Pd substituting for Pt in BaPtSnGe2 (I4mm) (1 in 5) was studied in LDA (remark: doubtful: it includes the strain energy of another functional's geometry), where its substitution energy E_sub equals 0.30 eV.